Relaxed structures from a DFT study of interstitial Be at the Sb core of the 90° Shockley partial in GaSb (F-43m)

They can include metastable forms and reference structures, such as a clean host or a free molecule. Learned potentials proposed many of the starting structures, and made any amorphous part.

The host after the guest has left (288 Ga and 288 Sb atoms), relaxed in r2SCAN:
576
Lattice="21.2393 -21.3152 0.0118 23.7565 21.3152 -0.032 0 0 17.3492" pbc="T T T"
Sb 22.115 -18.209 0.021
Ga 24.592 -17.316 0.019
Sb 24.476 -14.66 0.012
Sb 16.981 -14.623 0.014
Ga 19.485 -13.742 0.015
Ga 26.942 -13.734 0.004
Sb 11.882 -11.095 0.021
Sb 19.441 -11.078 0.011
Sb 26.894 -11.098 -0.001
Ga 21.947 -10.202 0.006
Sb 21.973 -7.541 0.007
Ga 31.867 -6.799 0.002
Ga 24.478 -6.656 0.001
Ga 9.303 -6.626 0.019
Ga 16.974 -6.64 0.002
Sb 31.888 -4.191 -0.003
Sb 9.21 -3.957 0.023
Sb 17.095 -3.978 -0.003
Sb 24.593 -3.996 0
Sb 39.16 -4.033 0.021
Ga 4.146 -3.109 0.023
Ga 19.645 -3.103 0.002
Ga 27.101 -3.098 -0.008
Sb 20.005 -0.454 0.003
Sb 41.317 -0.45 -0.003
Ga 1.233 0.448 0.04
Ga 22.523 0.455 -0.008
Ga 38.803 0.468 -0.009
Sb 30.527 3.015 -0.015
Sb 22.868 3.105 -0.002
Sb 38.359 3.115 0.003
Sb 15.524 3.234 0.001
Ga 25.402 3.997 -0.001
Ga 40.855 4.029 -0.012
Ga 18.001 4.063 0
Sb 33.127 6.548 0.024
Sb 18.071 6.698 0.003
Sb 25.515 6.659 -0.002
Ga 28.044 7.526 0.003
Ga 35.638 7.523 0
Ga 20.557 7.573 -0.005
Sb 20.573 10.224 0
Sb 28.072 10.197 -0.001
Ga 15.603 11.061 0.01
Ga 23.065 11.111 -0.006
Ga 30.591 11.08 0.01
Sb 15.563 13.698 0.037
Sb 23.018 13.77 -0.007
Sb 30.557 13.756 -0.003
Ga 18.024 14.629 0.003
Ga 25.515 14.652 -0.008
Sb 25.403 17.313 -0.012
Ga 20.376 18.202 -0.003
Ga 34.312 -3.201 0.105
Sb 3.774 -0.45 0.103
Ga 8.595 0.432 0.085
Ga 33.155 3.831 0.056
Sb 33.858 -0.613 0.288
Ga 14.943 0.676 0.337
Ga 12.655 0.664 1.343
Sb 13.221 -3.859 2.009
Sb 11.878 3.156 2.03
Sb 30.623 -11.096 2.144
Ga 13.166 -6.551 2.099
Ga 15.847 -3.043 2.145
Ga 26.272 0.445 2.118
Ga 7.034 4.056 2.127
Ga 14.293 4.146 2.134
Ga 9.419 7.591 2.103
Sb 18.384 -18.184 2.19
Ga 20.873 -17.294 2.191
Sb 20.746 -14.639 2.184
Sb 28.187 -14.621 2.156
Ga 23.238 -13.759 2.178
Ga 15.704 -13.738 2.187
Sb 15.671 -11.064 2.175
Sb 23.187 -11.103 2.174
Ga 33.127 -10.276 2.163
Ga 10.623 -10.169 2.195
Ga 18.187 -10.181 2.183
Ga 25.675 -10.213 2.173
Sb 33.101 -7.654 2.168
Sb 25.69 -7.565 2.17
Sb 10.631 -7.468 2.183
Sb 18.213 -7.513 2.189
Ga 28.183 -6.696 2.158
Ga 35.565 -6.746 2.218
Ga 20.737 -6.645 2.179
Sb 28.258 -4.052 2.157
Sb 5.452 -3.974 2.201
Sb 20.859 -3.982 2.186
Ga 30.746 -3.214 2.154
Ga 23.386 -3.089 2.17
Ga 37.931 -3.134 2.194
Ga 7.961 -3.026 2.234
Sb 31.263 -0.631 2.164
Sb 37.646 -0.478 2.175
Sb 16.402 -0.426 2.243
Sb 23.717 -0.439 2.167
Ga 18.894 0.451 2.201
Ga 42.524 0.479 2.152
Sb 34.554 2.986 2.219
Sb 4.595 3.101 2.178
Sb 19.156 3.109 2.171
Sb 26.663 3.093 2.153
Ga 29.254 3.932 2.156
Ga 21.655 4.003 2.167
Ga 37.04 3.99 2.179
Sb 29.316 6.616 2.16
Sb 21.771 6.663 2.165
Sb 36.954 6.659 2.165
Sb 14.354 6.759 2.168
Ga 31.864 7.473 2.191
Ga 16.848 7.573 2.171
Ga 24.274 7.557 2.164
Sb 16.847 10.209 2.179
Sb 24.309 10.22 2.165
Sb 31.877 10.177 2.173
Ga 19.327 11.101 2.166
Ga 26.818 11.105 2.164
Sb 19.279 13.751 2.166
Sb 26.787 13.773 2.164
Ga 21.758 14.645 2.162
Ga 29.298 14.672 2.169
Sb 21.641 17.301 2.157
Ga 24.117 18.194 2.155
Sb 23.784 20.856 2.163
Sb 35.51 -4.113 2.255
Ga 5.08 0.456 2.257
Sb 7.668 -0.361 2.42
Ga 35.113 0.347 2.371
Sb 12.664 -0.376 3.874
Ga 12.067 -2.975 4.23
Ga 10.677 4.105 4.231
Sb 24.478 -14.653 4.349
Ga 26.958 -13.765 4.341
Sb 19.448 -11.085 4.347
Sb 26.902 -11.118 4.337
Ga 14.39 -10.156 4.335
Ga 21.952 -10.207 4.344
Ga 29.386 -10.244 4.32
Sb 29.376 -7.613 4.328
Sb 14.404 -7.461 4.308
Sb 21.981 -7.547 4.341
Ga 31.873 -6.813 4.337
Ga 24.482 -6.654 4.338
Sb 31.873 -4.206 4.325
Sb 24.601 -3.998 4.333
Sb 39.193 -4.036 4.341
Ga 19.608 -3.081 4.349
Ga 27.109 -3.112 4.329
Sb 27.437 -0.468 4.294
Sb 41.375 -0.443 4.334
Ga 29.977 0.354 4.283
Ga 1.245 0.459 4.346
Ga 38.873 0.481 4.282
Sb 30.496 2.999 4.325
Sb 15.444 3.105 4.279
Sb 22.879 3.107 4.332
Sb 38.372 3.115 4.341
Sb 8.205 3.225 4.33
Ga 17.93 3.99 4.332
Ga 25.415 3.997 4.317
Ga 40.866 4.028 4.334
Sb 18.041 6.648 4.336
Sb 10.656 6.735 4.258
Sb 25.528 6.666 4.325
Ga 20.532 7.54 4.331
Ga 28.057 7.544 4.318
Ga 35.636 7.507 4.335
Ga 13.133 7.6 4.337
Sb 13.119 10.222 4.338
Sb 20.56 10.196 4.331
Sb 28.095 10.223 4.326
Ga 15.611 11.073 4.347
Ga 23.051 11.094 4.332
Ga 30.62 11.126 4.33
Sb 23.008 13.754 4.331
Sb 30.62 13.82 4.329
Ga 18.041 14.629 4.335
Ga 25.503 14.638 4.33
Sb 25.381 17.298 4.328
Ga 20.405 18.206 4.329
Sb 22.124 -18.201 4.362
Ga 24.602 -17.305 4.36
Sb 16.99 -14.628 4.354
Ga 19.492 -13.746 4.355
Sb 11.881 -11.107 4.359
Ga 16.948 -6.604 4.355
Ga 9.384 -6.506 4.36
Sb 17.036 -3.93 4.365
Sb 9.405 -3.792 4.364
Ga 34.298 -3.236 4.432
Ga 4.114 -3.121 4.359
Sb 3.756 -0.459 4.362
Sb 19.971 -0.432 4.426
Ga 15.149 0.433 4.394
Ga 22.517 0.457 4.361
Ga 33.149 3.778 4.375
Sb 33.128 6.513 4.358
Sb 15.578 13.707 4.361
Sb 33.931 -0.627 4.589
Ga 8.783 0.657 4.69
Ga 11.067 0.647 5.699
Sb 31.284 -0.588 6.353
Sb 37.727 -0.48 6.434
Sb 11.828 3.136 6.378
Ga 9.429 7.579 6.445
Sb 18.38 -18.194 6.54
Ga 20.87 -17.3 6.537
Sb 20.746 -14.642 6.527
Sb 28.186 -14.611 6.525
Ga 23.239 -13.76 6.522
Ga 15.696 -13.748 6.516
Sb 15.667 -11.074 6.5
Sb 23.189 -11.103 6.516
Sb 30.629 -11.099 6.485
Ga 10.621 -10.173 6.523
Ga 18.185 -10.196 6.512
Ga 25.677 -10.209 6.503
Ga 33.119 -10.243 6.516
Sb 25.695 -7.559 6.507
Sb 33.106 -7.62 6.518
Sb 10.628 -7.475 6.526
Sb 18.218 -7.531 6.506
Ga 35.585 -6.755 6.546
Ga 20.74 -6.655 6.507
Ga 28.189 -6.686 6.496
Ga 13.16 -6.554 6.496
Sb 5.425 -4.007 6.518
Sb 20.865 -3.995 6.502
Sb 28.272 -4.044 6.5
Sb 13.208 -3.86 6.484
Ga 30.751 -3.159 6.459
Ga 7.922 -3.051 6.513
Ga 23.392 -3.1 6.501
Ga 37.96 -3.143 6.5
Sb 23.743 -0.451 6.504
Ga 26.26 0.462 6.465
Ga 42.569 0.472 6.502
Sb 4.593 3.116 6.52
Sb 19.131 3.099 6.506
Sb 26.649 3.106 6.486
Ga 14.313 4.006 6.465
Ga 21.646 3.99 6.495
Ga 29.222 3.969 6.462
Ga 37.033 3.963 6.521
Ga 7.045 4.068 6.526
Sb 29.302 6.642 6.488
Sb 36.947 6.64 6.503
Sb 14.336 6.656 6.484
Sb 21.765 6.655 6.501
Ga 16.82 7.541 6.501
Ga 24.273 7.542 6.493
Ga 31.849 7.494 6.495
Sb 16.838 10.186 6.511
Sb 24.304 10.207 6.499
Sb 31.871 10.19 6.497
Ga 19.324 11.076 6.498
Ga 26.814 11.086 6.495
Sb 19.286 13.726 6.493
Sb 26.775 13.753 6.497
Ga 21.761 14.642 6.502
Ga 29.283 14.644 6.492
Sb 21.651 17.3 6.5
Ga 24.128 18.2 6.504
Sb 23.85 20.87 6.514
Sb 35.545 -4.126 6.571
Ga 15.8 -3.005 6.556
Sb 7.333 -0.433 6.621
Ga 4.852 0.453 6.57
Ga 18.666 0.457 6.586
Sb 34.528 2.985 6.586
Sb 16.065 -0.344 6.74
Ga 35.204 0.367 6.696
Sb 11.062 -0.412 8.211
Ga 30.022 0.415 8.499
Sb 14.434 -7.516 8.642
Ga 11.71 -3.007 8.558
Sb 27.46 -0.457 8.616
Ga 38.878 0.42 8.604
Sb 30.461 3.055 8.632
Ga 10.693 4.086 8.561
Sb 10.648 6.714 8.611
Ga 13.136 7.557 8.648
Sb 22.128 -18.205 8.707
Ga 24.602 -17.307 8.7
Sb 16.968 -14.639 8.692
Sb 24.488 -14.649 8.69
Ga 19.475 -13.75 8.694
Ga 26.954 -13.715 8.681
Sb 11.876 -11.106 8.695
Sb 19.435 -11.087 8.688
Sb 26.915 -11.074 8.675
Ga 14.395 -10.197 8.671
Ga 21.942 -10.206 8.682
Ga 29.407 -10.204 8.653
Sb 29.418 -7.562 8.662
Sb 21.97 -7.545 8.682
Ga 24.475 -6.656 8.675
Ga 31.91 -6.695 8.677
Ga 9.301 -6.625 8.694
Ga 16.97 -6.645 8.677
Sb 31.94 -4.053 8.658
Sb 39.191 -4.085 8.653
Sb 9.208 -3.957 8.699
Sb 17.093 -3.981 8.671
Sb 24.591 -3.998 8.676
Ga 4.147 -3.112 8.706
Ga 19.643 -3.104 8.676
Ga 27.1 -3.101 8.658
Sb 20.007 -0.455 8.675
Sb 41.377 -0.462 8.662
Ga 22.526 0.458 8.656
Sb 8.27 3.11 8.665
Sb 22.87 3.107 8.667
Sb 38.346 3.056 8.684
Sb 15.527 3.232 8.674
Ga 33.073 3.866 8.686
Ga 25.405 3.996 8.656
Ga 40.838 4.015 8.678
Ga 18.003 4.066 8.673
Sb 33.101 6.571 8.671
Sb 18.071 6.702 8.673
Sb 25.516 6.659 8.666
Ga 28.045 7.524 8.664
Ga 35.623 7.508 8.664
Ga 20.558 7.574 8.67
Sb 13.123 10.184 8.652
Sb 20.573 10.224 8.675
Sb 28.071 10.195 8.669
Ga 15.607 11.06 8.681
Ga 23.066 11.106 8.67
Ga 30.591 11.074 8.67
Sb 15.571 13.696 8.706
Sb 23.019 13.764 8.673
Sb 30.557 13.752 8.667
Ga 18.044 14.59 8.66
Ga 25.516 14.647 8.671
Sb 25.404 17.308 8.673
Ga 20.392 18.186 8.667
Ga 34.438 -3.261 8.803
Sb 3.788 -0.451 8.798
Ga 8.593 0.431 8.763
Ga 1.256 0.452 8.753
Ga 14.945 0.674 9.011
Sb 34.948 -0.678 9.222
Ga 12.657 0.663 10.016
Sb 37.544 -0.645 10.621
Sb 13.221 -3.86 10.683
Sb 11.88 3.154 10.703
Sb 28.189 -14.621 10.831
Sb 15.642 -11.109 10.849
Sb 23.192 -11.098 10.847
Sb 30.622 -11.099 10.817
Ga 33.123 -10.284 10.828
Ga 25.681 -10.201 10.846
Sb 33.101 -7.662 10.827
Sb 25.703 -7.549 10.841
Ga 28.198 -6.668 10.827
Ga 13.165 -6.551 10.773
Sb 28.289 -4.014 10.827
Ga 37.975 -3.252 10.836
Ga 30.789 -3.152 10.837
Ga 23.374 -3.095 10.842
Ga 15.848 -3.043 10.819
Sb 31.031 -0.492 10.753
Sb 23.696 -0.443 10.842
Ga 26.241 0.456 10.796
Sb 19.16 3.111 10.843
Sb 26.64 3.1 10.829
Ga 36.919 3.844 10.835
Ga 29.219 3.946 10.832
Ga 21.662 4.004 10.842
Ga 7.037 4.056 10.803
Ga 14.296 4.143 10.806
Sb 29.303 6.625 10.836
Sb 36.879 6.559 10.83
Sb 21.773 6.665 10.842
Sb 14.357 6.754 10.84
Ga 9.419 7.589 10.776
Ga 16.85 7.572 10.844
Ga 24.279 7.552 10.839
Sb 24.31 10.216 10.842
Sb 31.87 10.187 10.842
Ga 19.328 11.099 10.846
Ga 26.821 11.097 10.841
Sb 19.275 13.748 10.849
Sb 26.788 13.766 10.842
Ga 21.755 14.639 10.842
Ga 29.299 14.663 10.844
Sb 21.633 17.294 10.841
Ga 24.109 18.191 10.838
Sb 18.383 -18.196 10.867
Ga 20.872 -17.296 10.869
Sb 20.745 -14.641 10.858
Ga 15.646 -13.8 10.858
Ga 23.237 -13.756 10.853
Ga 10.62 -10.169 10.865
Ga 18.163 -10.21 10.857
Sb 10.629 -7.469 10.856
Sb 18.198 -7.535 10.863
Ga 35.579 -6.817 10.919
Ga 20.723 -6.658 10.852
Sb 5.454 -3.981 10.88
Sb 20.847 -3.993 10.86
Ga 7.96 -3.029 10.911
Sb 16.406 -0.426 10.917
Ga 5.088 0.455 10.946
Ga 18.899 0.453 10.875
Ga 42.488 0.464 10.857
Sb 34.275 2.988 10.916
Sb 4.601 3.1 10.856
Ga 31.848 7.488 10.854
Sb 16.848 10.207 10.853
Sb 23.762 20.852 10.858
Sb 35.541 -4.196 10.984
Sb 7.674 -0.363 11.101
Ga 33.503 0.416 11.136
Sb 12.667 -0.377 12.548
Ga 12.069 -2.975 12.904
Ga 10.679 4.101 12.904
Sb 10.656 6.73 12.929
Sb 22.128 -18.206 13.034
Ga 24.604 -17.306 13.033
Sb 16.96 -14.655 13.022
Sb 24.477 -14.656 13.021
Ga 19.47 -13.764 13.023
Ga 26.956 -13.768 13.014
Sb 11.877 -11.11 13.028
Sb 19.436 -11.101 13.019
Sb 26.899 -11.121 13.009
Ga 29.382 -10.251 12.991
Ga 14.385 -10.161 13.006
Ga 21.942 -10.216 13.015
Sb 21.974 -7.555 13.013
Sb 29.367 -7.619 12.997
Sb 14.401 -7.466 12.98
Ga 31.867 -6.843 12.994
Ga 24.475 -6.657 13.006
Ga 16.945 -6.608 13.028
Ga 9.385 -6.507 13.035
Sb 31.861 -4.23 12.987
Sb 24.592 -4 13.003
Sb 39.171 -4.046 13.049
Sb 17.034 -3.933 13.039
Sb 9.408 -3.794 13.039
Ga 4.111 -3.125 13.035
Ga 19.604 -3.083 13.025
Ga 27.098 -3.109 12.994
Sb 3.746 -0.463 13.041
Sb 27.381 -0.457 12.989
Sb 41.184 -0.462 12.963
Ga 29.898 0.39 12.959
Ga 38.577 0.431 12.956
Ga 1.231 0.452 13.029
Ga 22.515 0.457 13.046
Sb 30.441 3.027 13.027
Sb 15.446 3.105 12.953
Sb 22.879 3.107 13.012
Sb 38.306 3.089 12.996
Sb 8.208 3.222 13.004
Ga 17.933 3.99 13.005
Ga 25.415 3.997 13.009
Ga 40.829 3.996 12.989
Sb 18.042 6.647 13.011
Sb 25.529 6.664 13.007
Ga 20.532 7.542 13.01
Ga 28.06 7.538 13.01
Ga 35.625 7.503 13.005
Ga 13.133 7.592 13.006
Sb 13.117 10.212 13.003
Sb 20.557 10.2 13.013
Sb 28.096 10.217 13.008
Ga 15.613 11.045 13.033
Ga 23.05 11.092 13.01
Ga 30.62 11.121 13.011
Sb 23.004 13.752 13.012
Sb 30.622 13.816 13.006
Ga 18.03 14.619 13.025
Ga 25.5 14.634 13.007
Sb 25.377 17.294 13.006
Ga 20.377 18.204 13.005
Ga 34.279 -3.284 13.136
Sb 19.969 -0.433 13.102
Ga 15.152 0.433 13.067
Ga 33.051 3.887 13.092
Sb 33.093 6.583 13.055
Sb 15.579 13.673 13.068
Ga 8.79 0.655 13.367
Sb 33.787 -0.692 13.555
Ga 11.072 0.647 14.374
Sb 31.198 -0.684 14.995
Ga 42.45 0.454 15.14
Sb 11.829 3.137 15.053
Ga 14.313 4.008 15.139
Ga 9.426 7.57 15.116
Sb 18.362 -18.199 15.194
Ga 20.858 -17.308 15.197
Sb 20.736 -14.65 15.195
Sb 28.183 -14.617 15.198
Ga 23.23 -13.768 15.191
Ga 15.698 -13.742 15.19
Sb 15.668 -11.069 15.171
Sb 23.181 -11.11 15.186
Sb 30.622 -11.111 15.156
Ga 33.115 -10.265 15.18
Ga 10.622 -10.174 15.198
Ga 18.187 -10.194 15.185
Ga 25.67 -10.219 15.175
Sb 25.683 -7.569 15.176
Sb 33.091 -7.647 15.184
Sb 10.63 -7.476 15.199
Sb 18.219 -7.53 15.179
Ga 35.563 -6.769 15.234
Ga 20.741 -6.655 15.18
Ga 28.176 -6.704 15.168
Ga 13.161 -6.553 15.169
Sb 28.238 -4.06 15.169
Sb 5.427 -4.009 15.191
Sb 20.864 -3.995 15.176
Sb 13.209 -3.86 15.158
Ga 30.739 -3.285 15.155
Ga 37.908 -3.151 15.21
Ga 7.924 -3.053 15.187
Ga 23.39 -3.1 15.176
Ga 15.8 -3.004 15.231
Sb 23.741 -0.452 15.192
Sb 37.567 -0.495 15.217
Ga 4.857 0.45 15.237
Ga 26.257 0.46 15.186
Sb 34.52 3.05 15.232
Sb 4.594 3.112 15.192
Sb 19.13 3.098 15.182
Sb 26.644 3.104 15.185
Ga 21.645 3.989 15.175
Ga 29.219 3.956 15.198
Ga 37.03 3.993 15.189
Ga 7.044 4.064 15.199
Sb 29.304 6.632 15.187
Sb 14.334 6.658 15.16
Sb 21.765 6.654 15.177
Sb 36.947 6.661 15.175
Ga 16.822 7.532 15.18
Ga 24.273 7.542 15.174
Ga 31.843 7.507 15.219
Sb 16.839 10.175 15.197
Sb 24.305 10.206 15.176
Sb 31.869 10.199 15.19
Ga 19.318 11.086 15.182
Ga 26.815 11.085 15.174
Sb 19.273 13.74 15.189
Sb 26.777 13.752 15.172
Ga 21.75 14.649 15.178
Ga 29.284 14.642 15.168
Sb 21.633 17.31 15.177
Ga 24.112 18.203 15.173
Sb 23.772 20.866 15.164
Sb 35.499 -4.14 15.291
Sb 7.336 -0.435 15.293
Ga 18.664 0.456 15.262
Sb 16.064 -0.344 15.414
Ga 35.087 0.449 15.538
Sb 11.064 -0.412 16.886
Ga 11.712 -3.007 17.232
Ga 10.692 4.087 17.236
Ga 14.402 -10.188 17.344
Ga 29.385 -10.243 17.326
Sb 29.375 -7.612 17.337
Sb 14.438 -7.509 17.316
Sb 27.524 -0.463 17.3
Ga 30.143 0.346 17.332
Sb 8.27 3.11 17.339
Sb 10.646 6.715 17.286
Ga 13.134 7.561 17.323
Sb 13.118 10.189 17.33
